{"formula": "sodium tribromide", "sg": "#2", "xc": "GGA-PBEsol", "remark": "doubtful: it relaxed to a cell whose proportions differ from the given one's by over 8%", "bulk modulus [GPa]": 8}
{"formula": "SiBiSe3", "sg": "#162", "xc": "rVV10", "bulk modulus [GPa]": 28}
{"formula": "NaAlPb2O6", "sg": "#146", "xc": "HSE", "bulk modulus [GPa]": 128}
{"formula": "Ga2Al2As3Sb", "sg": "#42", "xc": "GGA-PBEsol", "bulk modulus [GPa]": 65}
{"formula": "Ba2H3Cl", "sg": "#164", "xc": "LDA", "bulk modulus [GPa]": 40}
{"formula": "SnGeSi2O8", "sg": "#10", "xc": "GGA-PBEsol", "bulk modulus [GPa]": 252}
{"formula": "AuSnSb", "sg": "#198", "xc": "HSE", "bulk modulus [GPa]": 79}
{"formula": "V3Cu", "sg": "#65", "xc": "PET-OMat-S (machine-learned potential)", "bulk modulus [GPa]": 162}
{"formula": "GaB3As2PSb", "sg": "#8", "xc": "GGA-PBEsol", "bulk modulus [GPa]": 110}
{"formula": "BaSrScSbO6", "sg": "#216", "xc": "vdW-DF3-opt1", "bulk modulus [GPa]": 153}
{"formula": "Ba2AgCuBi2", "sg": "#187", "xc": "GGA-PBEsol", "bulk modulus [GPa]": 42}
{"formula": "Ir6Cd3AlGa2", "sg": "#65", "xc": "GGA-PBEsol", "bulk modulus [GPa]": 209}
{"formula": "Al4HfTiO10", "sg": "#38", "xc": "HSE", "bulk modulus [GPa]": 190}
{"formula": "ordered Ga0.2Al0.8P", "sg": "#119", "xc": "MACE-MPA-0 (machine-learned potential)", "bulk modulus [GPa]": 93}
{"formula": "Nb3MoRu2", "sg": "#65", "xc": "GGA-PBEsol", "bulk modulus [GPa]": 250}
{"formula": "In3Ga4NAs6", "sg": "#8", "xc": "PET-OMat-S (machine-learned potential)", "bulk modulus [GPa]": 59}